BeOsGe (space group I4mm) was studied in MPB, on r2SCAN with the gap of HSE06, where its minimum pitch between two waveguides at 1550 nm equals 835 nm.